DFT results

alpha-quartz SiO2, Cu_{Si}, charge +1, spin 2, about C2 symmetry, nucleus: O with 1 Si at 1.65 Å and 1 Cu at 1.74 Å, 1.74 Å from the atom with the most spin, mean of 2 alike by DFT-HSE06 (remark: a lower, rearranged state exists) → isotropic ¹⁷O hyperfine coupling a -14.4 MHz, axial ¹⁷O hyperfine coupling b (A∥ = a + 2b) -12.8 MHz, quadrupole coupling eQVzz/h of ¹⁷O 5.09 MHz, field-gradient asymmetry η 0.48, net spin on the atom (in its Voronoi cell) 0.476 electrons, net s spin on the atom (in its PAW sphere) 0.010 electrons